Simulation summary

At the r2SCAN+rVV10 level, WMoO4 (space group P-6m2) shows an electron effective mass of 0.63 electron masses.